Simulation summary

harmonic transition-state theory on rev-vdW-DF2 predicts that Mo(N(CH3)2)(NH)* → Mo(NH)* + N(CH3)2* on the Mo/N-terminated β-Mo2N(001) surface (remark: this method missed its lab check on barriers; the program warned about an electronic state) has a log10 k_b (s⁻¹ per site, unit coverages) at 300 °C of 7.9.

RPBE at r2SCAN's lattice predicts that a hydrogen–lanthanum defect pair (H_i–La_Al) in alpha-Al2O3 (q = -1, point group C1) has a H–Al separation averaged over 2 neighbours of the defect's hydrogen atom (80-site supercell, single-k-point sampling) of 1.711 Å.

r2SCAN meta-GGA predicts that an O vacancy binding two H atoms in amorphous In-Ga-Zn-O (In:Ga:Zn = 3:2:1) (avg. over sites) (remark: a learned potential made the glass; not checked against measurements; in r2SCAN it would probably ionise first at some sites) has a lowest E_m for one H jump from metal to metal, charge 0 of 0.75 eV and a minimum single-hop activation energy for 2 M–H → M–H + OH (q = 0) of 1.28 eV.

r2SCAN on r2SCAN+rVV10 geometries predicts that a surface Mo atom (bonded to 10 Mo, and to O and Mo of the adsorbate; level with the adsorbate-free surface's top heavy atom; one of 3 alike) beside the adsorbed product of the step MoO2Cl* → MoO2* + Cl* (earlier: MoO2Cl2 dissociates at its bond to Cl) on adsorbate-free Mo(110) (θ = 0.89 nm⁻²) (remark: the product may have lower forms) has a ground-state Bader charge of Mo of 0.31 e, a Mo Bader charge (core-hole state, incl. hole charge) of -0.16 e and a spread of the Mo 3d5/2 initial-state shifts across like atoms (highest minus lowest) of 0.07 eV.

RPBE-D3//r2SCAN+rVV10 predicts that Cl2 on a β-Si3N4(0001) substrate with NH2 and NH areal densities of 6.0 and 6.0 nm⁻², respectively (not dissociated, surface concentration 0.67E14 cm-2) (remark: not checked against measurements) has an adsorption energy, negative when adsorption is favourable of -0.72 eV.

r2SCAN+rVV10 gives the reaction Ru(PhEt)(Et-chd) → Ru(PhEt)* + Et-chd (Ru(PhEt)(Et-chd) = (1-ethyl-1,4-cyclohexadiene)(ethylbenzene)ruthenium) on a-Ta2O5 with a surface OH coverage of 4.7 per nm² (1.27 nm² of surface per supercell) (remark: not checked against measurements; one patch of a glass that a learned potential made; the slab has a lower form) an E(adsorbed products) − E(separated reactants) of 0.28 eV, a ΔE_rxn (separated reactants → separated products) of 0.76 eV and a ΔE_des (gaseous product) of 0.48 eV.

CCSD(T)//ωB97X-D3(BJ) predicts that gaseous GaMe(OEt) (name: ethoxo(methyl)gallium) (remark: not checked against measurements) has an IE_v of 7.50 eV, an adiabatic ionization energy of 6.44 eV, a vertical electron affinity (VEA) of 1.10 eV, an electron affinity (adiabatic) of 1.52 eV and a VDE of the anion of 1.82 eV.

RPBE//rev-vdW-DF2 predicts that HCN* → CH* + N* on the Si-terminated tetragonal WSi2(112) surface (remark: the surface itself rearranges) has an E_a from the adsorbed reactant of 0.95 eV and a TS energy vs. gas-phase reactant of 0.13 eV.

rev-vdW-DF2 predicts that IrF6 adsorbed on Ir(111) precovered with 5.8 NH per nm² (1.03 nm² cell) (remark: this method missed its lab check on clean surfaces; the layer rearranges into a higher form than its reference, and a lower one may exist) has a surface binding energy of the adsorbate, E_b (negative if bound) of -3.28 eV and a weakening of adsorption relative to the clean surface (positive if weaker) of -0.94 eV.

transition-state theory with Eckart tunneling on CCSD(T)//ωB97X-D3(BJ) predicts that the gas-phase abstraction reaction of GeCl4 with SiCl3 to give GeCl3 and SiCl4 (remark: this method's rates of abstraction were about tenfold off measurements; its basis overbinds saddles with such heavy atoms, so the barrier is probably too low) has a log₁₀ of the second-order rate constant (cm³ molecule⁻¹ s⁻¹) in the infinite-pressure limit at 100 °C of -18.7, a log₁₀ of the second-order rate constant (cm³ molecule⁻¹ s⁻¹) in the infinite-pressure limit at 200 °C of -17.8, a log₁₀ of the second-order rate constant (cm³ molecule⁻¹ s⁻¹) in the infinite-pressure limit at 300 °C of -17.1 and a log₁₀ of the second-order rate constant (cm³ molecule⁻¹ s⁻¹) in the infinite-pressure limit at 400 °C of -16.7.

PBE0-D3(BJ)//ωB97X-D3(BJ) gives gaseous GaEt3 (name: triethylgallium (TEGa)) (remark: not checked against measurements) an adiabatic ionization energy of 7.77 eV.

r2SCAN meta-GGA gives a Ga atom (with a share of the trapped electrons; neighbours O at 1.88, 1.91 and 2.07 Å; nearest metal In at 2.81 Å; 1.28 Å from the defect) at an O vacancy (charge 0; the missing O was bonded to 1 In and 3 Ga; nearest metals Ga at 1.3 Å, In at 2.2 Å, Ga at 2.4 Å, Ga at 3.0 Å and In at 3.5 Å) in amorphous In-Ga-O with In:Ga = 1:5 (remark: not checked against measurements; a learned potential made the glass; with the core hole its sign may differ) a Ga 1s BE shift (initial state only) vs. mean Ga BE of the defect-free film of 0.10 eV and a Ga 1s binding energy shift in the initial-state approximation, relative to the same atom without the defect of -0.03 eV.